Within r2SCAN+D3(BJ)-ATM+SOC, the (001) surface of Pt2GeSi (P21) (5.4 Å film) is found to have a density of states within about 0.2 eV of the Fermi level of 0.255 states/eV per atom.

a rocksalt PbTe(110) slab (Fm-3m) (11.4 Å thick layer) was studied in DFT (r2SCAN), where its ionization energy equals 4.64 eV. In experiments on PbTe (Fm-3m), the ionisation energy is 5 eV (photoemission threshold).

an antipolar orthorhombic HfO2(001) slab (15.1 Å thick layer) was studied in DFT-PBEsol, where its ionization energy equals 7.22 eV.

Within PBE+D3(BJ), P substituting for Se in Mo2S2SeTe (P3m1) (1 in 4) is found to have a substitution energy of 1.14 eV.

Within DFT (LDA), a fluorite-type ScH2(110) slab (Fm-3m) (6.7 Å thick layer) is found to have a density of states within about 0.2 eV of the Fermi level of 0.294 states/eV per atom.

Ga2Al3YN6 (Pmm2) was studied in PET-OMAD-S (machine-learned potential), where its formation energy equals -0.91 eV per atom.

a Zn2CdTe3(11-20) slab (P3m1) (4.3 Å thick layer) was studied in DFT (LDA), where its ionization energy equals 5.53 eV.

Within DFT-PBEsol, a neutral Al vacancy defect (site 2 of 2) in Al2B3N5 (R3m) (relative to the pure elements, supercell of 40 atoms) is found to have a formation energy of 7.40 eV.

Within RPBE, a C40 NbSi2(0001) slab (P6422) (8.8 Å thick layer) (remark: doubtful: it includes the strain energy of another functional's geometry) is found to have a surface energy of 2.09 J/m².

Within optB88-vdW, B substituting for C in Fe3C (Pnma) (25% B) is found to have a density of states within about 0.4 eV of the Fermi level of 0.959 states/eV per atom, a spin polarisation near the Fermi level of -5.71 %, a net spin moment of the cell of 20.11 μB and a largest spin moment on one atom of 1.973 μB.

SrBaSi4 (C2221) was studied in DFT-PBE, where its density equals 3.803 g/cm³, its mean distance to the nearest neighbour equals 2.714 Å, its lattice constant a equals 9.376 Å, its lattice constant b equals 9.456 Å, its lattice constant c equals 6.645 Å and its mean distance from Ba to its 8 nearest neighbours equals 3.377 Å.

Within r2SCAN+D3(BJ), an ultrathin sheet of Sb2STe2 (R3m) (2 monolayers) is found to have a calculated smallest direct gap of 0.481 eV.

Within DFT-PBE, rocksalt PbSe is found to have a lattice constant a of 6.218 Å, a density of 7.908 g/cm³, a mean distance to the nearest neighbour of 3.109 Å and a shortest distance between two atoms of 3.109 Å. When it is measured, a = 6.12 Å (cF8) and the density is 8.27 g/cm³ (rock-salt).

ZrHfAl4O10 (Amm2) was studied in DFT-PBE (remark: doubtful), where its electron effective mass equals 4.31 electron masses.

a Si(111) slab (9.4 Å thick hydrogen-passivated film) was studied in SCAN, where its ionization energy equals 5.01 eV.

GaAl3PSb3 (Amm2) was studied in PET-OMAD-S (machine-learned potential), where its shear modulus (Hill average) equals 28.28 GPa, its Young's modulus (Hill average) equals 72.54 GPa, its highest zone-centre vibration of the computed cell equals 371.7 cm⁻¹, its energy of mixing from Ga4PSb3 and Al4PSb3 in the Amm2 structure equals 17.98 meV/atom, its Poisson's ratio (Hill average) equals 0.283 and its Vickers hardness (empirical estimate) equals 4.270 GPa.

Within DFT (LDA), an ultrathin sheet of SnO (Pnma) (3 monolayers) is found to have a calculated smallest direct gap of 2.224 eV. In the lab, bulk SnO (P4/nmm) shows a smallest direct gap of 2.27 eV.

Within DFT-PBEsol, alpha-cristobalite GeO2 (P41212) is found to have a lattice constant a of 4.978 Å and a lattice constant c of 7.184 Å. As measured, GeO2 (P41212) has a = 4.99, c = 7.06 Å (α-cristobalite type).

Within DFT (r2SCAN), a C-for-N substitution (site 4 of 4) in Mg2GeSiN4 (Pc) (substitution level 1/16) is found to have a net spin moment of the cell of 0.999 μB and a largest spin moment on one atom of 0.375 μB.

Within SevenNet-0 (machine-learned potential), Al8Co3 (C2/m) is found to have a formation energy of -0.33 eV per atom.

a W2TaGe2Si4(010) slab (Cm) (4.6 Å thick layer) was studied in DFT-PBEsol, where its surface energy equals 2.15 J/m².

Within DFT-PBEsol, a Cl-for-O substitution (site 5 of 6) in ZnCdMgO3 (P3m1) (substitution level 1/18) is found to have a calculated gap between filled and empty levels of 0.000 eV.

KSbO3 (R-3) was studied in DFT-PBEsol, where its highest zone-centre vibration of the computed cell equals 635.4 cm⁻¹.

The (100) surface of RuAl2 (I4/mmm) (6.2 Å film) was studied in PET-OMAD-S (machine-learned potential), where its surface energy equals 2.49 J/m².

Within PET-OMat-S (machine-learned potential), a neutral Al self-interstitial in Al3ScC3 (P63/mmc) (relative to the pure elements, supercell of 42 atoms) is found to have a formation energy of 3.72 eV.

The (11-20) surface of InGaN2 (R3m) (10.1 Å film) was studied in DFT-PBEsol, where its surface energy equals 1.42 J/m².

Sc2AsPO8 (I-4m2) was studied in DFT-PBEsol, where its formation energy equals -2.66 eV per atom.

Within HSE06@PBE, the (110) surface of rock-salt NaCl (Fm-3m) (4.0 Å film) is found to have a calculated smallest direct gap of 5.774 eV. As measured, bulk NaCl (NaCl type, Fm-3m) has a band gap of 8.5 eV.

Re substituting for Mo in HfZrWMo3 (R3m) (1 in 12) was studied in RPBE (remark: doubtful: it includes the strain energy of another functional's geometry), where its substitution energy equals -0.54 eV.

An ultrathin sheet of MoSnS4 (C2/m) (1 monolayer) was studied in PBE+D3(BJ), where its density of states within about 0.2 eV of the Fermi level equals 0.355 states/eV per atom.

NbZrHfGeO8 (Pm) was studied in DFT-PBEsol, where its mean distance from Nb to its 7 nearest neighbours equals 2.079 Å and its mean distance from Ge to its 7 nearest neighbours equals 2.184 Å.

a GeSiO4(010) slab (Pc) (10.2 Å thick layer) was studied in PBE0@PBE, where its calculated band gap equals 6.24 eV.